DFT results

We ran r2SCAN on the (010) surface of MnPdTe4 in C2/m (4.0 Å film) and found that its magnetic moment is 0.8 μ_B/atom.
When Be₁₂Au in I4/mmm is calculated with r2SCAN+D3(BJ), the electronic DOS in a window of about ±0.4 eV centered on the Fermi energy is 0.220 states/eV per atom.
We ran r2SCAN on an O atom occupying a N lattice site (next to 4 V and 2 W) in V₂W₂CN₃ in Fmm2 (1 out of 9) and found that its lattice constant a is 5.507 Å, its b-axis length is 5.656 Å, its unit cell dimension c is 9.741 Å, its mean dopant-site bond length (CN = 6) is 2.157 Å and its ΔV_atom/V_atom is 0.350 %.
When Ni₆SbTe₂ in I4mm is calculated with PBEsol, the electronic DOS in a window of about ±0.4 eV centered on the Fermi energy is 0.719 states/eV per atom.
We ran r2SCAN on a Ca atom occupying a Hf lattice site (14-fold site) in Hf₃AlN in Cmcm (16.7% Ca doping) and found that its lattice constant a is 3.294 Å, its b-axis length is 11.44 Å, its unit cell dimension c is 9.253 Å, its mean dopant-site bond length (CN = 2) is 2.455 Å and its ΔV_atom/V_atom is 4.885 %.
We ran HISS on the (010) facet of MgSnO₂ in Ama2 (slab thickness = 9.3 Å) and found that its theoretical direct band gap is 2.913 eV.
We ran LAK on a P atom occupying a Sb lattice site in GaSb (1 out of 16) and found that its theoretical widest DOS gap near the Fermi level E_F is 0.759 eV and its theoretical occupied-unoccupied gap is 0.759 eV. Experimentally, undoped GaSb (F-43m) has a band gap of 0.68 eV (300 K).
When a neutral missing Au atom in CsAuCdSe₂ in C2/m (30-atom simulation cell) is calculated with r2SCAN, the mean outward displacement of first-shell atoms from the defect site is -0.029 Å and the maximum host-atom displacement Δr_max is 0.131 Å.